We ran PBEsol on K4CuAgP2 (space group C2/m) (+0.5% biaxial strain in the (100) plane) and found that its lattice parameter a is 7.464 angstrom, its lattice parameter b is 9.806 angstrom, its unit-cell parameter c is 5.794 angstrom, its D_calc is 3.053 g/cm3, its average nearest-neighbor distance ⟨dNN⟩ is 2.802 angstrom and its shortest K–X distance (X in the first shell) is 3.323 angstrom.

When Mg3Sb2 (space group P-3m1) is calculated with PBEsol, the lattice parameter a is 4.552 angstrom, the unit-cell parameter c is 7.175 angstrom, the D_calc is 4.081 g/cm3 and the average nearest-neighbor distance ⟨dNN⟩ is 2.874 angstrom. Measurements on it find a = 4.54, c = 7.23 Å (trigonal) and a density of 3.99 g/cm³.

When Pt8Ge3Si5 (space group Pm, monoclinic) (+1% biaxial strain in the (001) plane) is calculated with PBE, the lattice parameter a is 5.770 angstrom, the lattice parameter b is 3.699 angstrom, the unit-cell parameter c is 12.04 angstrom, the D_calc is 12.40 g/cm3, the average nearest-neighbor distance ⟨dNN⟩ is 2.453 angstrom and the shortest Si–X distance (X in the first shell) is 2.413 angstrom.

We ran PBE on Cu2ZnSiO4 (space group P-3m1, trigonal) and found that its lattice parameter a is 2.950 angstrom, its unit-cell parameter c is 11.81 angstrom, its D_calc is 5.307 g/cm3 and its average nearest-neighbor distance ⟨dNN⟩ is 1.873 angstrom.

When Ag5CuSn2 (space group Pmm2) is calculated with PBE, the lattice parameter a is 4.816 angstrom, the lattice parameter b is 5.948 angstrom, the unit-cell parameter c is 5.215 angstrom, the D_calc is 9.341 g/cm3 and the average nearest-neighbor distance ⟨dNN⟩ is 2.925 angstrom.

When CaI2 (space group Pnnm, orthorhombic) is calculated with PBEsol, the lattice parameter a is 7.008 angstrom, the lattice parameter b is 7.483 angstrom, the unit-cell parameter c is 4.550 angstrom, the D_calc is 4.090 g/cm3, the average nearest-neighbor distance ⟨dNN⟩ is 3.088 angstrom and the shortest I–X distance (X in the first shell) is 3.088 angstrom. Measurements on CaI2 (P-3m1) find a density of 3.956 g/cm³.

When AlTaO4 (space group Cmc2_1, orthorhombic) (-0.75% biaxial strain in the (001) plane) is calculated with PBEsol, the lattice parameter a is 3.591 angstrom, the lattice parameter b is 15.81 angstrom, the unit-cell parameter c is 4.978 angstrom, the D_calc is 6.388 g/cm3, the average nearest-neighbor distance ⟨dNN⟩ is 1.834 angstrom and the shortest Ta–X distance (X in the first shell) is 1.815 angstrom. When unstrained AlTaO4 (alumotantite, Pbcn) is measured, the density is 7.47 g/cm³.

We ran PBE on Fe3Ni4 (space group C2/m, monoclinic) and found that its lattice parameter a is 10.79 angstrom, its lattice parameter b is 2.527 angstrom, its unit-cell parameter c is 6.186 angstrom, its D_calc is 8.446 g/cm3, its average nearest-neighbor distance ⟨dNN⟩ is 2.485 angstrom and its conventional unit-cell parameter β is 110.3 deg.